At the transition-state theory on rev-vdW-DF2//r2SCAN+rVV10 level, the reaction MoO2Cl2 → MoO2Cl* + Cl* at a full inhibitor layer of isopropanol (bound by iPrOH → C3H7O* + ½ H2; 5.0 per nm²) on bare TiN(100) (1.78 nm² cell, gas at 10 Pa) (remark: not checked against measurements; from a constrained structure, not a true saddle; its electronic state is in doubt; the adsorbed precursor is ionized, so this holds only at about one per cell; the top may be a constrained point on the way into the layer; with estimated vibrations) shows a log10(k/s⁻¹) from the adsorbed state at 400 °C of 2.9. According to optB88-vdW//r2SCAN+rVV10, the reaction Ru(EtCp)2 → C14H17Ru* + H* (by C-H scission; Ru(EtCp)2 = bis(ethylcyclopentadienyl)ruthenium) at a full inhibitor layer of butylphosphonic acid (bound by BuPO3H2 → PC4H10O3* + ½ H2; 5.4 per nm²), less one molecule per cell, on Co (0001), bare (1.47 nm² cell) (remark: not checked against measurements) has a transition-state energy relative to the separated reactants of 1.40 eV, an energy barrier with respect to the adsorbed state of 2.37 eV, a ΔETS = ETS(with inhibitor) − ETS(without inhibitor), best site on each surface of 1.85 eV and an E(adsorbed products) − E(separated reactants) of 1.04 eV. At the r2SCAN+rVV10 level, the reaction O-H* + Hf(OiPr)4 → O-Hf(OiPr)3* + iPrOH (Hf(OiPr)4 = tetraisopropoxohafnium) at a full inhibitor layer of (dimethylamino)trimethylsilane (bound by SiMe3(NMe2) + H* → SiC3H9* + C2H7N; 2.5 per nm²) on amorphous HfO2 film surface with an areal OH density of 6.7/nm² (1.19 nm² cell) (remark: not checked against measurements; a surface atom is drawn up, over an unknown barrier; one patch of a glass that a learned potential made; the top may be a constrained point on the way into the layer) shows a transition-state energy relative to the separated reactants of 0.27 eV and a ΔETS = ETS(with inhibitor) − ETS(without inhibitor), best site on each surface of 2.95 eV. According to transition-state theory on rev-vdW-DF2//r2SCAN+rVV10, the reaction Mo(CO)6 → Mo(CO)6* (between the inhibitors) at a full inhibitor layer of pyridine (bound by pyridine → C5H4N* + ½ H2; 4.6 per nm²), less one molecule per cell, on bare Mo(110) (1.54 nm² cell, gas at 10 Pa) (remark: not checked against measurements; from a constrained structure, not a true saddle; other bonds change too; the top may be a constrained point on the way into the layer; with estimated vibrations) has a log10 of the net rate per site in s⁻¹ at 150 °C, for this reaction in the absence of competing ones of -1.0 and a log10 of the net rate per site in s⁻¹ at 250 °C, for this reaction in the absence of competing ones of -1.4. At the transition-state theory on r2SCAN+rVV10 level, the reaction Si-H* + Hf(NEtMe)4 → Si-NEtMe* + HfH(NEtMe)3 (Hf(NEtMe)4 = tetrakis(ethylmethylamido)hafnium) on Si0.5Ge0.5(100)-(2×1), with one H on each dimer atom (1.22 nm² cell, gas at 10 Pa) (remark: this method missed its lab check on sticking probabilities; a lower path may exist; crowded by its periodic images; one random arrangement of the alloy; with estimated vibrations) shows a log10 of the net rate per site in s⁻¹ at 150 °C, for this reaction in the absence of competing ones of -4.7, a log10 of the net rate per site in s⁻¹ at 250 °C, for this reaction in the absence of competing ones of -4.3, a log10 of the net rate per site in s⁻¹ at 350 °C, for this reaction in the absence of competing ones of -4.0 and a log10 of the net rate per site in s⁻¹ at 450 °C, for this reaction in the absence of competing ones of -3.8. At the transition-state theory on rev-vdW-DF2//r2SCAN+rVV10 level, the reaction Hf(NMe2)4 → Hf(NMe2)3* + NMe2* (Hf(NMe2)4 = tetrakis(dimethylamido)hafnium) on Ru(0001)-(2×2)-O (0.25 ML, hcp sites) (1.01 nm² cell, gas at 10 Pa) (remark: this method missed its lab check on sticking probabilities; an approximate top, which may be no true saddle; crowded by its periodic images; the saddle may be that of another motion) shows a log10(k/s⁻¹) from the adsorbed state at 250 °C of 11.1. At the transition-state theory on r2SCAN+rVV10 level, the reaction Al(iBu)3 → C12H26Al* + H* (by C-H scission; Al(iBu)3 = triisobutylaluminium) at a full inhibitor layer of butanethiol (bound by BuSH → C4H9S* + ½ H2; 6.1 per nm²), less one molecule per cell, on W (110), bare (1.48 nm² cell, gas at 10 Pa) (remark: not checked against measurements; an unconfirmed saddle; the reference layer relaxed to a lower form; with estimated vibrations) shows an Ea(from adsorbed state, 250 °C) in the Arrhenius rate law of 1.03 eV, a log10 of the pre-exponential factor for the reaction from the adsorbed state in s⁻¹ at 250 °C of 11.8, a log10(k/s⁻¹) from the adsorbed state at 250 °C of 1.8, a log kb (base 10, backward reaction, s⁻¹) at 250 °C of 7.8 and a log10 of the reactive sticking coefficient at 250 °C of -11.7. At the rev-vdW-DF2//r2SCAN+rVV10 level, the reaction C5H7O2* + H2O → Hacac + OH* at a full inhibitor layer of acetylacetone (enol) (bound by Hacac + OH* → C5H7O2* + H2O; 3.6 per nm²) on amorphous Al2O3 film surface with an areal OH density of 7.2/nm² (1.11 nm² cell) (remark: r2SCAN+rVV10 missed its lab check on layers' densities and losses; one patch of a glass that a learned potential made; the slab has a lower form; the top comes before the co-reactant splits) shows an energy barrier with respect to the adsorbed state of 1.33 eV and a transition-state energy relative to the separated reactants of 0.53 eV. According to transition-state theory on optB88-vdW//r2SCAN+rVV10, aniline adsorbed on bare cubic TaN(100), distorted (1.54 nm² cell, gas at 10 Pa) (remark: not checked against measurements; a structure isn't fully relaxed; its electronic state is in doubt; the ideal slab's distortion is peculiar to this cell) has a log10 θeq of the intact molecule at 250 °C, neglecting reactions of 0.0. According to optB88-vdW//r2SCAN+rVV10, the reaction O-H* + Hf(MeCp)2Me(OMe) → O-Hf(MeCp)2Me* + MeOH (Hf(MeCp)2Me(OMe) = methoxo(methyl)bis(methylcyclopentadienyl)hafnium) on dried a-SiO2 with strained, exposed Si sites and 1.4 free OH/nm² (1.45 nm² cell) (remark: not checked against measurements; one patch of a glass that a learned potential made; the gaseous product is hardly bound there; the slab has a lower form) has an E(adsorbed products) − E(separated reactants) of -1.19 eV. According to rev-vdW-DF2//r2SCAN+rVV10, the reaction MoO2Cl2 → MoOCl2* + O* at a full inhibitor layer of (dimethylamino)trimethylsilane (bound by SiMe3(NMe2) → SiC5H14N* + ½ H2; 2.0 per nm²) on Rh (111), bare (0.99 nm² cell) (remark: not checked against measurements; its electronic state is in doubt; r2SCAN+rVV10's magnetism here may be an artefact; the inhibitors move aside, over an unknown barrier) has a transition-state energy relative to the separated reactants of -0.35 eV, an energy barrier with respect to the adsorbed state of 1.31 eV, a ΔETS = ETS(with inhibitor) − ETS(without inhibitor), best site on each surface of 0.73 eV and an E(adsorbed products) − E(separated reactants) of -1.25 eV. According to optB88-vdW//r2SCAN+rVV10, the reaction Ru(CO)3(dmbd·H)* + H2 → Ru(CO)2(dmbd·H)(H2)* + CO on amorphous WO3 with 4.1 OH per nm² (a model of tungsten's native oxide), carrying the product of O-H* + Ru(dmbd)(CO)3 → O-Ru(CO)3(dmbd·H)* (1.46 nm² cell) (remark: not checked against measurements; one patch of a glass that a learned potential made) has an E(adsorbed products) − E(separated reactants) of 0.80 eV, a ΔE_rxn (separated reactants → separated products) of 1.05 eV and an E_des of the gaseous product of 0.25 eV. At the transition-state theory on optB88-vdW//r2SCAN+rVV10 level, MoO2Cl2 adsorbed on a full inhibitor layer of 3-hexyne (bound by hexyne + H* → C6H11*; 2.8 per nm²), less one molecule per cell, on native oxide of Co metal (wurtzite CoO(0001) model, 5.7 bridging OH groups per nm²) (1.40 nm² cell) (remark: not checked against measurements; this method nearly closes the oxide's gap; with estimated vibrations) shows an activation energy of non-dissociative desorption at 400 °C (Arrhenius) of 2.12 eV, a 250 °C rate constant for desorption as the intact molecule, as log10(k/s⁻¹) of -2.7, a 400 °C rate constant for desorption as the intact molecule, as log10(k/s⁻¹) of 1.8 and a 550 °C rate constant for desorption as the intact molecule, as log10(k/s⁻¹) of 4.7. According to r2SCAN+rVV10, the reaction Ru(C6H6)(chd·H)* + H2 → Ru(chd·H)(H2)* + C6H6 (with the co-reactant's H-H bond parted) on Si(100)-(2×1), with one H on each dimer atom, carrying the product of Si-H* + Ru(C6H6)(chd) → Si-Ru(C6H6)(chd·H)* (1.18 nm² cell) has a lower bound on the magnitude of the imaginary vibrational frequency at the transition state of 177 cm⁻¹ and a ZPE contribution to the energy of the transition state measured from the separated reactants of 0.04 eV. According to transition-state theory on r2SCAN+rVV10, the reaction C8H18O3P* → C8H17* + HO3P* at a full inhibitor layer of octylphosphonic acid (bound by OctPO3H2 → PC8H18O3* + ½ H2; 5.4 per nm²) on bare Cu(111) (1.48 nm² cell) (remark: this method missed its lab check on layers' densities and losses; a higher saddle may lie on the way; a surface atom is also pulled from its site; an unconfirmed saddle; other bonds change too; with estimated vibrations) has a log₁₀(Af/s⁻¹) at 250 °C of 13.4 and a decadic logarithm of the rate constant for the forward step in s⁻¹ at 250 °C of -12.8. According to rev-vdW-DF2//r2SCAN+rVV10, the reaction HfCl4 → HfCl3* + Cl* at a full inhibitor layer of pyridine (bound by pyridine → C5H4N* + ½ H2; 4.2 per nm²) on Pt (111), bare (1.67 nm² cell) (remark: not checked against measurements; the inhibitors move aside, over an unknown barrier) has a transition-state energy relative to the separated reactants of 1.36 eV, an energy barrier with respect to the adsorbed state of 1.77 eV, a ΔETS = ETS(with inhibitor) − ETS(without inhibitor), best site on each surface of 2.56 eV and an E(adsorbed products) − E(separated reactants) of 1.36 eV.